First-principles data

| Crystal | Symmetry | Method | Remark | Bulk modulus B [GPa] |
|---|---|---|---|---|
| Rh₂Ag₃AuZn₆ | I4mm | PET-OMAD-S (machine-learned potential) | - | 127 |
| CrNi₅ | P-62m | r2SCAN | doubtful | 202 |
| ordered Hg₀.₂₅Cd₀.₇₅S | Amm2 | r2SCAN | - | 60 |
| Sc₆Pd₂GaSn₃ | I4mm | r2SCAN | - | 79 |
| NaTi₂TaO₆ | R-3 | PBEsol | - | 122 |
| Ti₅VPb₂O | Cm | SevenNet-0 (machine-learned potential) | - | 103 |
| Ni₃Au₂Zn₃ | P-4m2 | PET-OMat-S (machine-learned potential) | - | 140 |
| NbIrCo | P6₃/mmc | LDA | - | 313 |
| Sr2InGa3O8 | R-3m | MACE-MPA-0 (machine-learned potential) | - | 120 |
| Co₂Ni₃Si₁₀ | I4/mmm | PET-OMat-S (machine-learned potential) | - | 149 |
| Zr3Ti5Au2Ag2 | Imm2 | PET-OMat-S (machine-learned potential) | - | 109 |
| GaSi₃C₃N | Pm | r2SCAN | - | 221 |
| BaAu₃Ge | P4/nmm | PBEsol | - | 81 |
| MgLaZnIn₂ | I-4m2 | PET-OMat-S (machine-learned potential) | - | 51 |
| Cu₂Al₄AsPSe₄ | C222 | PET-OMat-S (machine-learned potential) | - | 67 |
| Hf₄NiSn | P4/mcc | PBEsol | - | 127 |
| Rb₂TlBr₃ | Immm | MACE-MPA-0 (machine-learned potential) | - | 13 |
| Hf₂AlB₆ | P6/mmm | PBEsol | - | 241 |
| MnPt7Si2 | I4/mmm | PET-OMat-S (machine-learned potential) | not the ground state | 199 |
| Zr₄CoPt | I422 | EAM (force field) | - | 132 |
| PdPtSi₂ | Pmn2₁ | HSE06 | - | 183 |
| LaYCd₆ | P4/mmm | HSE12 | - | 58 |
| Y₅ScNi₂Zn₄ | C2/m | r2SCAN | - | 74 |
| MnAl₆Si₂ | P-62m | PBEsol | - | 104 |